{"formula": "Ba-Sn-Pb-Bi compound Ba4SnPbBi5", "sg": "#6", "xc": "r2SCAN+rVV10+SOC", "remark": "doubtful: it includes the strain energy of another functional's geometry", "mixing enthalpy with respect to P2/m Ba4Sn2Bi5 and P2/m Ba4Pb2Bi5 [meV/atom]": 2.089}